DFT results

Formula & Symmetry & System & Functional & Remark & Result \\
\hline
intermetallic RuAl & Pm-3m, #221 & [1-11] step on the (110) surface, unreconstructed monolayer-high step modeled by a (4 3 -1) vicinal slab with 8.5 Å terraces, at the Al site having 8 neighbors within a radius of 3.09 Å & GGA-PBEsol & - & z − z_bulk (z along the outward normal of the vicinal surface) -0.08 Å; average bond length change relative to bulk -1.3 % \\
intermetallic Al3Sc (110) surface & Pm-3m, #221 & L12 structure, 17.3 Å slab, relaxed in the 1×1 cell, cut between atomic planes 1.44 Å apart, with Al and Sc outermost on one side and Al on the other, on the side cut with Al outermost, for the Sc atom 1.42 Å below the outermost atom & r²SCAN & - & out-of-plane displacement Δz from the bulk site (positive outward) -0.02 Å; in-plane shift Δr_∥ from the bulk lattice site 0.00 Å; Bader effective charge Q 1.26 e; minimum Sc-Al distance 2.844 Å \\
nickel silicide NiSi2 & - & close-packed B-type step (triangular microfacet) on the (111) surface, fluorite structure, unreconstructed, terrace ending in a whole Si-Ni-Si layer, one layer high, from the vicinal (331) surface with terraces 7.7 Å wide, lowest-energy edge termination in PBEsol at midway chemical potentials, whose least coordinated atom is Ni with 6 neighbours, stoichiometric, mean over the Si atoms with 7 neighbours within 2.80 Å & GGA-PBEsol & - & z − z_bulk (z along the outward normal of the vicinal surface) 0.01 Å; average bond length change relative to bulk -0.6 % \\
intermetallic NiAl & Pm-3m, #221 & step (edge ∥ [011]) on the (100) surface (Al termination), unreconstructed, one layer high, from the vicinal (6 -1 1) surface with terraces 12.2 Å wide, third lowest-energy edge termination in PBEsol at midway chemical potentials, whose least coordinated atom is Al with 4 neighbours, with 1 more Al atom per period than the crystal and its terraces would have, mean over the Ni atoms with 13 neighbours within 2.98 Å & GGA-PBEsol & - & z − z_bulk (z along the outward normal of the vicinal surface) 0.07 Å; average bond length change relative to bulk 0.3 %; occupied d-band center relative to the Fermi level -2.40 eV \\
titanium nitride TiN & Fm-3m, #225 & [010] step on the (100) surface, unreconstructed monolayer-high step modeled by a (301) vicinal slab with 6.3 Å terraces, at the N site having 4 neighbors within a radius of 2.53 Å & GGA-PBEsol & - & z − z_bulk (z along the outward normal of the vicinal surface) 0.03 Å; average bond length change relative to bulk -0.5 % \\
Ta & Im-3m, #229 & [001] step on the (110) surface, vicinal (320), 11.6 Å terraces, step height 1 ML, no reconstruction, avg. over Ta sites with CN = 10 for r_cut = 3.41 Å & GGA-PBEsol & - & z − z_bulk (z along the outward normal of the vicinal surface) -0.09 Å; average bond length change relative to bulk -1.4 %; occupied d-band center relative to the Fermi level -1.58 eV \\
cobalt silicide CoSi2 & - & densely packed, square-faceted A step on the (111) facet, fluorite phase, 7-coordinate Si atom (bond cutoff 2.76 Å) on the unreconstructed (335) vicinal surface, steps one trilayer high, 11.9 Å wide terraces capped by a full Si–Co–Si trilayer, edge termination favoured by PBEsol at midpoint chemical potentials, Si-rich by 1 atom per repeat compared with crystal and terraces, with minimum coordination 5 at Si & GGA-PBEsol & - & z − z_bulk (z along the outward normal of the vicinal surface) -0.08 Å; average bond length change relative to bulk -2.2 % \\
MoSi2 & - & step along [1-11] on the (110) surface, C11b structure, unreconstructed, one layer high, from the vicinal (4 3 -1) surface with terraces 13.7 Å wide, third lowest-energy edge termination in PBEsol at midway chemical potentials, whose least coordinated atom is Mo with 5 neighbours, with 1 fewer Si atom per period than the crystal and its terraces would have, for the Si atom with 7 neighbours within 3.13 Å & GGA-PBEsol & - & z − z_bulk (z along the outward normal of the vicinal surface) -0.07 Å; average bond length change relative to bulk -0.7 % \\
Ir & Fm-3m, #225 & kink in a step parallel to the [011] direction on the (100) facet, unreconstructed kinked (11 -2 1) surface with 9.9 Å terraces and a kink every 8.1 Å, mean over Ir sites with CN = 7 (r_cut = 3.25 Å) & GGA-PBEsol & - & z − z_bulk (z along the outward normal of the vicinal surface) -0.16 Å; average bond length change relative to bulk -2.5 %; occupied d-band center relative to the Fermi level -2.88 eV \\
Ru & P6_3/mmc, #194 & open [1-100] step on the (0001) surface, average over 9-fold coordinated Ru atoms (neighbors within 3.15 Å) and both alternating single-layer steps on the unreconstructed stepped (1 1 -2 14) surface with 9.4 Å wide terraces & GGA-PBEsol & - & z − z_bulk (z along the outward normal of the vicinal surface) -0.07 Å; average bond length change relative to bulk -1.2 %; occupied d-band center relative to the Fermi level -2.79 eV \\
Cu & Fm-3m, #225 & [001] step on the (110) surface, vicinal (430), 8.8 Å terraces, step height 1 ML, no reconstruction, avg. over Cu sites with CN = 7 for r_cut = 3.03 Å & GGA-PBEsol & - & z − z_bulk (z along the outward normal of the vicinal surface) -0.07 Å; average bond length change relative to bulk -1.8 %; occupied d-band center relative to the Fermi level -2.38 eV \\
Rh (111) surface & Fm-3m, #225 & 15.4 Å thick slab, relaxed (1×1) surface, cleaved between atomic layers 2.19 Å apart, Rh atom 2.14 Å below the topmost atom & r²SCAN & - & out-of-plane displacement Δz from the bulk site (positive outward) -0.01 Å; in-plane shift Δr_∥ from the bulk lattice site 0.00 Å; Bader effective charge Q 0.05 e; nearest-neighbor Rh-Rh distance 2.645 Å \\
WSi2 & - & step along [1-10] on the (110) surface, C11b structure, unreconstructed, one layer high, from the vicinal (3 3 -2) surface with terraces 11.7 Å wide, lowest-energy edge termination in PBEsol at midway chemical potentials, whose least coordinated atom is Si with 5 neighbours, with 1 more Si atom per period than the crystal and its terraces would have, for the Si atom with 5 neighbours within 3.13 Å & GGA-PBEsol & - & z − z_bulk (z along the outward normal of the vicinal surface) -0.20 Å; average bond length change relative to bulk -1.6 % \\
tantalum nitride TaN & P-6m2, #187 & (10-10) facet, WC-type structure, 17.8 Å slab, relaxed in the 1×1 cell, cut between atomic planes 1.70 Å apart, with N outermost on one side and Ta on the other, on the side cut with Ta outermost, for the Ta atom 0.46 Å below the outermost atom & r²SCAN & - & out-of-plane displacement Δz from the bulk site (positive outward) -0.18 Å; in-plane shift Δr_∥ from the bulk lattice site 1.44 Å; Bader effective charge Q 1.59 e; minimum Ta-N distance 2.109 Å \\
Mo & Im-3m, #229 & [0-11] step (for a miscut toward (100)) on the (211) surface, unreconstructed monolayer-high step modeled by a (411) vicinal slab with 4.5 Å terraces, at the Mo site having 12 neighbors within a radius of 3.25 Å & GGA-PBEsol & - & z − z_bulk (z along the outward normal of the vicinal surface) 0.02 Å; average bond length change relative to bulk -0.9 %; occupied d-band center relative to the Fermi level -2.59 eV \\
SiC (10-11) surface & P6_3mc, #186 & 4H polytype, 15.5 Å slab, relaxed in the 1×1 cell, cut between atomic planes 0.48 Å apart, with Si outermost on one side and C on the other, on the side cut with Si outermost, for the outermost Si atom & r²SCAN & may depend on the slab's thickness & out-of-plane displacement Δz from the bulk site (positive outward) -0.07 Å; in-plane shift Δr_∥ from the bulk lattice site 1.09 Å; Bader effective charge Q 1.92 e; minimum Si-C distance 1.883 Å; site-resolved magnetic moment 0.24 Bohr magnetons \\
magnesium oxide MgO & Fm-3m, #225 & (210) facet, 15.9 Å slab model cleaved across an interlayer gap of 0.94 Å, relaxed with (1×1) periodicity, each face ending in Mg and O, Mg atom 1.77 Å deeper than the atom nearest the vacuum & r²SCAN & - & out-of-plane displacement Δz from the bulk site (positive outward) 0.12 Å; in-plane shift Δr_∥ from the bulk lattice site 0.00 Å; Bader effective charge Q 1.67 e; minimum Mg-O distance 2.003 Å \\
Al & Fm-3m, #225 & [011] step on the (100) surface, unreconstructed monolayer-high step modeled by a (5 -1 1) vicinal slab with 7.1 Å terraces, at the Al site having 10 neighbors within a radius of 3.41 Å & GGA-PBEsol & - & z − z_bulk (z along the outward normal of the vicinal surface) 0.11 Å; average bond length change relative to bulk 0.6 % \\
gallium oxide Ga2O3 & C2/m, #12 & (001) facet, β-gallia-type structure, axes b < c < a, β = 104°, 17.0 Å slab, relaxed in the 1×1 cell, cut between atomic planes 0.71 Å apart, with O outermost on both sides, for the Ga atom 0.95 Å below the outermost atom & r²SCAN & may depend on the slab's thickness & out-of-plane displacement Δz from the bulk site (positive outward) 0.25 Å; in-plane shift Δr_∥ from the bulk lattice site 0.02 Å; Bader effective charge Q 1.90 e; minimum Ga-O distance 1.807 Å \\